{"formula": "La2Ir4GeSi3", "sg": "P-4m2, no. 115", "xc": "r²SCAN", "remark": "doubtful", "average DOS within approximately ±0.2 eV of the Fermi level [states/eV per atom]": 0.536}
{"formula": "Sr2Au2InGa5", "sg": "C2, no. 5", "case": "cell parameters taken from Sr2Zn2InGa5", "xc": "r²SCAN+SOC", "average DOS within approximately ±0.2 eV of the Fermi level [states/eV per atom]": 0.362}
{"formula": "TaMnPd6", "sg": "P4/mmm, no. 123", "case": "P = 10 GPa", "xc": "PBEsol", "average DOS within approximately ±0.2 eV of the Fermi level [states/eV per atom]": 0.318, "spin polarisation near the Fermi level [%]": 30.16, "maximum local spin moment [Bohr magnetons]": 3.878, "magnetocrystalline anisotropy K per atom (K > 0 for an easy axis) [meV per atom]": 0.000, "MAE density (easy axis if positive) [MJ/m³]": -0.002, "orbital magnetic moment μ_L of the most magnetic species [Bohr magnetons]": 0.019}
{"formula": "ScIrAl", "sg": "P-62m, no. 189", "xc": "N12", "average DOS within approximately ±0.2 eV of the Fermi level [states/eV per atom]": 0.667}